{"formula": "Ca2Au2PSb", "sg": "P3m1", "xc": "HSE06", "remark": "doubtful", "electronic density of states near the Fermi level (within about 0.4 eV) [states/eV per atom]": 0.141}
{"formula": "Ta2NbMo2S10", "sg": "Cm", "case": "2D slab, 2-layer", "xc": "vdW-DF", "workfunction [eV]": 6.1}
{"formula": "barium metatitanate", "sg": "C222_1", "case": "Ba-site Na (site 2 of 2), 1/6 substitution", "xc": "HSE06", "theoretical gap between the highest occupied and lowest unoccupied levels [eV]": 1.833, "cell spin magnetic moment [Bohr magnetons]": 1, "maximum local spin moment [Bohr magnetons]": 0.497}
{"formula": "tribarium silicate", "sg": "I4/mcm", "case": "Si-site Au, 1/4 substitution", "xc": "HISS", "remark": "doubtful", "theoretical max. energy gap near E_F [eV]": 2.103}
{"formula": "Nb4VGa3", "sg": "I4/mcm", "case": "(101) surface, 6.7 Å film", "xc": "HSE06", "electronic density of states near the Fermi level (within about 0.2 eV) [states/eV per atom]": 0.522}
{"formula": "YCo2BGe", "case": "(100)-cut slab, around 7 Å in thickness, indices relative to the ordered structure's axes, outermost Co exchanged for Ni", "xc": "r2SCAN", "electronic density of states near the Fermi level (within about 0.2 eV) [states/eV per atom]": 0.594}
{"formula": "rock salt silver monochloride", "sg": "Fm-3m", "case": "Ag-site Pt, 1/16 substitution", "xc": "r2SCAN", "theoretical max. energy gap near E_F [eV]": 0.334, "theoretical gap between the highest occupied and lowest unoccupied levels [eV]": 0.214, "experimental value": "undoped AgCl (Fm-3m): band gap = 3.25 eV (0 K, indirect)"}
{"formula": "BaSn3O4", "sg": "P-62c", "case": "Bi substituting for Sn, 1 in 12", "xc": "AK13", "theoretical gap between the highest occupied and lowest unoccupied levels [eV]": 0.876}
{"formula": "Co6Al5Ge", "sg": "Cmmm", "case": "Co-site Cu (14-fold site), 8.33% Cu doping", "xc": "HISS", "electronic density of states near the Fermi level (within about 0.4 eV) [states/eV per atom]": 0.256, "spin polarization P close to the Fermi level [%]": -17.64, "cell spin magnetic moment [Bohr magnetons]": 9.684, "maximum local spin moment [Bohr magnetons]": 1.249}
{"formula": "(10-10) KCoCl3 surface", "sg": "P6_3/mmc", "case": "5.9 Å thick", "xc": "SCAN+rVV10", "theoretical bandgap energy [eV]": 2.0}
{"formula": "NiAs-type niobium(II) sulfide", "case": "S-site N, 1/18 substitution", "xc": "rev-vdW-DF2", "remark": "doubtful: it includes the strain energy of another functional's geometry", "energy of substitution [eV]": 0.9}
{"formula": "NbMo3S4Se4", "sg": "Pmm2", "case": "Se-site Te (next to 3 Mo), 1/8 substitution", "xc": "r2SCAN", "remark": "doubtful: it includes the strain energy of another functional's geometry", "energy of substitution [eV]": 0.7}
{"formula": "zirconium disulphide", "sg": "R-3m", "case": "2D slab, 2-layer", "xc": "HSE06+D3", "theoretical bandgap energy [eV]": 1.9, "experimental value": "bulk ZrS2 (P-3m1): band gap = 1.7 eV"}
{"formula": "gahnite (zinc aluminate)", "case": "Zn-site Zr, 1/8 substitution", "xc": "r2SCAN+rVV10", "energy of substitution [eV]": 2.2}
{"formula": "rock salt vanadium(III) nitride", "sg": "Fm-3m", "xc": "HSE06", "theoretical bandgap energy [eV]": 0.0, "experimental value": "band gap = 0 eV (NaCl type, a metal, no gap)"}
{"formula": "WMoSTe3", "sg": "Cm", "case": "V substituting for W, 1 in 4", "xc": "rVV10", "remark": "doubtful: it relaxed to a cell whose proportions differ from the given one's by over 8%", "theoretical gap between the highest occupied and lowest unoccupied levels [eV]": 0.000}
{"formula": "delafossite YCuO2", "sg": "R-3m", "case": "Ta substituting for Y, 1 in 7", "xc": "PBEsol+U", "remark": "doubtful: the moment doesn't fit the electron count, so bands are partly filled on this k-mesh", "cell spin magnetic moment [Bohr magnetons]": 1.075, "maximum local spin moment [Bohr magnetons]": 0.673}
{"formula": "zircon-type gadolinium chromate(V)", "case": "(110) face, 7.6 Å thick", "xc": "HSE12s", "net magnetic moment μ [μ_B/atom]": 1.3}
{"formula": "(11-20) SrCaNI surface", "sg": "R-3m", "case": "9.6 Å thick", "xc": "PBEsol", "ionisation energy [eV]": 3.3}
{"formula": "La2InGe2", "sg": "P4/mbm", "xc": "optB86b-vdW", "electronic density of states near the Fermi level (within about 0.4 eV) [states/eV per atom]": 0.479}
{"formula": "Ga2Al3P4As", "sg": "Imm2", "xc": "MS1", "average volume per atom [Å^3/atom]": 21}
{"formula": "Mo4AlSi3Ge4", "sg": "Imm2", "xc": "PBEsol", "electronic density of states near the Fermi level (within about 0.4 eV) [states/eV per atom]": 0.299, "MoAlGe–MoSiGe mixing energy (I4mm endmembers as reference) [meV/atom]": -18.17}
{"formula": "Nb4AlSiC2", "sg": "P-6m2", "xc": "PBEsol", "remark": "without LO-TO splitting", "top zone-centre optical mode [cm-1]": 635}
{"formula": "In3GaAl4As8", "sg": "Pm", "xc": "PBEsol", "theoretical max. energy gap near E_F [eV]": 0.683, "theoretical gap between the highest occupied and lowest unoccupied levels [eV]": 0.683}
{"formula": "(100) In2AlSb3 surface", "sg": "Pmmn", "case": "12.5 Å thick", "xc": "PBEsol", "surface formation energy [J/m²]": 0.5}
{"formula": "Cr3W4CN6", "sg": "P3m1", "case": "W-site vanadium (site 3 of 4), 8.33% V doping", "xc": "PBEsol", "remark": "doubtful: the cells may be in different spin or electronic states, so their differences needn't come from the stated change", "cell spin magnetic moment [Bohr magnetons]": 0.527}
{"formula": "Mg3Cu8In", "sg": "Cm", "case": "Cu-site Mn (site 1 of 4), 1/24 substitution", "xc": "HSE06", "electronic density of states near the Fermi level (within about 0.4 eV) [states/eV per atom]": 0.327, "spin polarization P close to the Fermi level [%]": -0.89, "maximum local spin moment [Bohr magnetons]": 4.161}
{"formula": "Ba2LaTi2O7", "sg": "I4/mmm", "case": "neutral interstitial C, 24-site supercell", "xc": "HSE06", "electronic density of states near the Fermi level (within about 0.4 eV) [states/eV per atom]": 0.069}
{"formula": "Hf5Mo5Ge6", "sg": "P321", "xc": "r2SCAN", "electronic density of states near the Fermi level (within about 0.4 eV) [states/eV per atom]": 0.617}
{"formula": "Mg2YSnN", "sg": "P4/mmm", "case": "neutral interstitial C, 30-site supercell, all Δμ = 0 relative to the elemental phases", "xc": "r2SCAN+D3(BJ)+SOC", "remark": "doubtful: it includes the strain energy of another functional's geometry", "formation energy [eV]": 2.4}
{"formula": "calcium fluorotitanate", "sg": "Fm-3m", "xc": "r2SCAN", "theoretical bandgap energy [eV]": 5.4}
{"formula": "Pd7Ag6", "sg": "R-3m", "xc": "r2SCAN", "ΔH_f [eV atom⁻¹]": 0.0}